Simulation summary

According to HISS, interstitial hydrogen in amorphous indium yttrium oxide (In:Y = 5:1) (remark: a learned potential made the glass; not checked against measurements) has a standard deviation of ε(+1/-1) across sites (hydride only for q = -1) of 0.30 eV.
At the r2SCAN meta-GGA level, interstitial hydrogen in amorphous tin zinc oxide (Sn:Zn = 2:1) (remark: a learned potential made the glass; not checked against measurements; the RPA puts such levels lower in energy) shows a standard deviation of ε(+1/-1) across sites (hydride only for q = -1) of 0.21 eV.
At the r2SCAN meta-GGA level, V_O in a-In-Ga-Zn-O (In:Ga:Zn = 3:2:1) (remark: a learned potential made the glass; not checked against measurements; the RPA puts such levels lower in energy; some of its traps are shallow in r2SCAN, and may ionise in a larger cell; at some sites another trap is over 1 eV lower) shows a σ[ε(+2/0)] over sites, any downhill hops included for each charge state of 0.25 eV.
According to r2SCAN meta-GGA, an O vacancy holding one H in amorphous In-Sn-Zn oxide (In:Sn:Zn = 1:1:1) (remark: a learned potential made the glass; not checked against measurements; the RPA puts such levels lower in energy; some of its traps are shallow in r2SCAN, and may ionise in a larger cell; at some sites another trap is over 1 eV lower) has a site-to-site standard deviation of the +1/-1 thermodynamic transition level of 0.40 eV and a σ[ε(+1/-1)] over sites, any downhill hops included for each charge state of 0.30 eV.
At the r2SCAN meta-GGA level, the Cl-for-O substitution in amorphous In-Ga oxide with 3 In to every 1 Ga (remark: a learned potential made the glass; not checked against measurements; some sites trap no further electrons; some of its traps are shallow in r2SCAN, and may ionise in a larger cell) shows a site-to-site standard deviation of the +1/-1 thermodynamic transition level of 0.46 eV.
At the DD-PBE0 level, a-InGaZnO (In:Ga:Zn = 1:1:4) with one O atom replaced by N (remark: a learned potential made the glass; not checked against measurements, and a related check on crystals missed) shows a site-to-site standard deviation of the +1/-1 thermodynamic transition level of 0.22 eV and a site-to-site spread (1σ) in the (+1/-1) defect level position above E_v of 0.20 eV.
According to DD-PBE0, a substitutional chlorine impurity (Cl_O) in amorphous InGaZnO4 (remark: a learned potential made the glass; not checked against measurements; some of its traps are shallow in r2SCAN, and may ionise in a larger cell) has a site-to-site standard deviation of the +1/-1 thermodynamic transition level of 0.47 eV.
At the HSE06 (relaxed in HSE06) level, interstitial H in amorphous In-Sn-Zn-O with an In:Sn:Zn atomic ratio of 3:1:2 (remark: a learned potential made the glass; not checked against measurements; the RPA puts such levels lower in energy; some of its traps are shallow in r2SCAN, and may ionise in a larger cell) shows a site-to-site standard deviation of the +1/-1 thermodynamic transition level of 0.15 eV and a σ[ε(+1/-1)] over sites, any downhill hops included for each charge state of 0.14 eV.